Calculated properties

RbTl3I4 [Cmmm] | SevenNet-0 (machine-learned potential) | ΔH_f -1.02 eV/atom
CaPS3 [R-3] | r2SCAN+D3(BJ) | computed smallest direct gap 3.199 eV